First-principles data

crystal & space group & system & method & remark & result \\
\hline
TiCu$_2$Al(10$\bar{1}$0) surface & P6$_3$/mmc & 7.1 Å slab & optPBE-vdW & doubtful: it includes the strain energy of another functional's geometry & surface energy per unit area 2.15 J m-2 \\
Ir2Rh & I4/mmm & (001) surface, 11.4 Å film & r2SCAN meta-GGA & - & average distance from each atom to its closest neighbor 2.663 Å; film thickness measured between the outermost atomic centers 9.435 Å; minimum interatomic distance 2.645 Å \\
In2STe2 & Imm2 & - & EV93 & - & calculated lowest direct bandgap 1.613 eV \\
Al$_5$As$_4$Sb & Cm & $\mathrm{Ge_{As}}$ defect (site 2 of 2), sublattice concentration 1/12 & DFT-LDA & - & calculated largest energy gap near the Fermi level 0.938 eV; calculated HOMO-LUMO energy gap ΔE$_{HL}$ 0.000 eV \\
MnCo$_2$Al$_4$ & R$\bar{3}$m & $\mathrm{Fe_{Mn}}$ defect, sublattice concentration 1/6 & BEEF-vdW & doubtful: it includes the strain energy of another functional's geometry & energy of substitution 0.32 eV \\
Nb$_4$CoNi$_5$Al$_2$ & Amm2 & - & MACE-MPA-0 (machine-learned potential) & - & Θ$_D$ (elastic) 426.7 K \\
PdPtPTe$_3$ & C2/m & - & r²SCAN-L & doubtful: it includes the strain energy of another functional's geometry & E$_{form}$ -0.21 eV per atom \\
HfTi$_3$O$_8$ & Cm & neutral $\mathrm{Va_{O}}$ defect (site 3 of 8), 36 atoms/cell & r2SCAN meta-GGA & - & average outward breathing displacement of the defect's nearest neighbours 0.082 Å; maximum host-atom displacement 0.121 Å \\
Sc$_2$Hf$_2$Co$_3$(10$\bar{1}$1) surface & R$\bar{3}$m & 11.2 Å slab & HSE06 hybrid DFT & - & D(E) averaged from about 0.2 eV below to about 0.2 eV above E$_F$ 0.441 states/eV per atom \\
Tl$_2$PbI$_4$ & C2/m & - & DFT-LDA & - & harmonic mean of the directional hole effective masses 0.915 m_e \\
Y$_2$Pd$_4$Sn & R$\bar{3}$m & - & r2SCAN meta-GGA & - & a-axis lattice constant 4.544 Å; c-axis lattice parameter 23.61 Å; theoretical density 8.521 g/cm3; average distance from each atom to its closest neighbor 2.787 Å; minimum interatomic distance 2.666 Å \\
IrRh$_3$ & Pmmm & neutral $\mathrm{Va_{Ir}}$ defect, 32 atoms/cell & HSE06 hybrid DFT & - & D(E) averaged from about 0.4 eV below to about 0.4 eV above E$_F$ 0.886 states/eV per atom \\
strontium chromium rhenium oxide & Fm$\bar{3}$m & - & LDA+U & doubtful & D(E) averaged from about 0.4 eV below to about 0.4 eV above E$_F$ 0.266 states/eV per atom; degree of spin polarisation around E$_F$ -68.18 %; maximum site-projected spin moment 2.615 Bohr magnetons \\
MgPb2SSe2 & Imm2 & (100) surface, 6.1 Å film & HSE06 hybrid DFT & - & calculated band-gap energy 0.21 eV \\
NiAl5 & P4/mmm & - & DFT-LDA & - & D(E) averaged from about 0.2 eV below to about 0.2 eV above E$_F$ 0.392 states/eV per atom \\
SrMgZn & P$\bar{6}$m2 & $\mathrm{Cd_{Zn}}$ defect, sublattice concentration 1/12 & r²SCAN+D3(BJ) & - & D(E) averaged from about 0.4 eV below to about 0.4 eV above E$_F$ 0.709 states/eV per atom \\
AlNbC$_2$ & R$\bar{3}$m & - & mBEEF & doubtful: it includes the strain energy of another functional's geometry & E$_{form}$ -0.12 eV per atom \\
Ir2B3 & P63/mmc & (10-10) surface, 8.0 Å film & PET-OMat-S (machine-learned potential) & - & surface energy per unit area 1.57 J m-2 \\
Mo3VS3Se5 & P3m1 & Al substituting for Mo (site 1 of 3), 1 in 9 & r2SCAN meta-GGA & - & D(E) averaged from about 0.4 eV below to about 0.4 eV above E$_F$ 0.264 states/eV per atom; degree of spin polarisation around E$_F$ -9.70 %; total magnetization of the cell 5.577 Bohr magnetons; maximum site-projected spin moment 1.082 Bohr magnetons \\
SrPd$_2$Al(10$\bar{1}$0) surface & R$\bar{3}$m & 10.0 Å slab & r2SCAN meta-GGA & - & calculated band-gap energy 0.00 eV \\
LaCoBN & P4/nmm & - & DFT (PBEsol) & - & D(E) averaged from about 0.4 eV below to about 0.4 eV above E$_F$ 0.360 states/eV per atom \\
CsGaBiH & P3m1 & (11-20) surface, 6.8 Å film & AM05 & doubtful: it includes the strain energy of another functional's geometry & surface energy per unit area 0.30 J m-2 \\
AuCuNi$_3$Sn$_2$(010) surface & Cm & 9.8 Å slab & DFT (PBEsol) & - & surface energy per unit area 1.28 J m-2 \\
Zr$_2$Sn$_3$S$_7$Se$_3$ & P1 & $\mathrm{Ti_{Zr}}$ defect (next to 6 S), sublattice concentration 1/4 & PBE0 & - & calculated largest energy gap near the Fermi level 2.075 eV; calculated HOMO-LUMO energy gap ΔE$_{HL}$ 2.075 eV \\
MgRuIrSn & F$\bar{4}$3m & $\mathrm{Sb_{Sn}}$ defect, 12.5% Sb doping & r2SCAN meta-GGA & - & a-axis lattice constant 6.288 Å; avg. dopant–NN distance (8 neighbors) 2.697 Å; atomic volume change ΔΩ/Ω$_0$ -0.176 % \\
TiMoAlC(11$\bar{2}$0) surface & P6$_3$mc & 7.5 Å slab & r²SCAN+SOC & - & work function 3.63 eV \\
TaMn4Al3 & P4/mmm & Zr substituting for Ta, 1 in 4 & PBEsol+DMFT & - & largest screened d-shell local moment in the paramagnetic phase 2.584 Bohr magnetons; largest equal-time local magnetic moment of any d shell 2.966 Bohr magnetons \\
Y$_5$ScAl$_4$(110) surface & P4/mmm & 10.1 Å slab & BEEF-vdW & - & D(E) averaged from about 0.2 eV below to about 0.2 eV above E$_F$ 0.992 states/eV per atom \\
magnesium dicarbide(110) surface & P4$_2$/mnm & 11.1 Å slab & HSE06 hybrid DFT & - & calculated band-gap energy 3.80 eV \\
Si$_2$GeSn & P2/m & - & PET-OMat-S (machine-learned potential) & - & cell volume per atom 24.7 Å3/atom \\
Sr$_4$MgZn$_3$ & Pmm2 & - & HSE06 hybrid DFT & - & D(E) averaged from about 0.4 eV below to about 0.4 eV above E$_F$ 0.763 states/eV per atom \\
LiNiSO4F & P-1 & neutral O vacancy (site 2 of 4), 32-atom cell, from the pure elements & r²SCAN+rVV10 & - & formation enthalpy 3.06 eV \\